compound, space group, functional, remark, energy relative to the Cm structure [meV/atom]
SiGe, "P63/mmc, #194", DFT (r2SCAN), doubtful: it includes the strain energy of another functional's geometry, 451.4
β-SiC, -, DFT-PBE, -, -627.0